Computed values

Compound & Case & Theory & Remark & Bader charge on La at the site of attack [e] & net Bader charge on the departing O [e] & Bader effective charge of the O atom originating from the molecule [e] & AIM charge on the hydrogen atom being transferred [e] \\
\hline
a-LaAlO₃ & reaction La-O + CH3OH → La-OCH3 + H-O of one molecule with one La-O bond, representative La–O bond of 2.64 Å, attacked La 7-coordinated by O, leaving O bonded to 2 Al and 1 La at 92° and 113° to the bond, product state & r2SCAN+rVV10 & a learned potential made the glass; other bonds change too; the attacked bond doesn't fully break & 2.12 & -1.50 & -1.31 & 0.64 \\